Calculated properties

| Crystal | System | Method | ΔE_sub [eV] |
|---|---|---|---|
| rhombohedral nickel carbide | Au dopant on a Ni site (Au(Ni)), substitution level 1/24 | r2SCAN meta-GGA | 1.64 |